Calculated properties

Compound, Case, Theory, Remark, "Energy of the transition state relative to the neutral dangling bond alone, H2 in the gas and a hole at the valence edge of 3C-SiC [eV]"
a Si dangling bond (backed by two C and one O) near the interface of SiO2 on 3C-SiC(001), "0.8 Å into the 3C-SiC from interface 1, total charge +1, reaction: Si-H + H on an anion → bare Si + H2", HSE06 hybrid DFT, one path at one site in one model; a higher saddle may be missing; this method missed its lab check, -0.62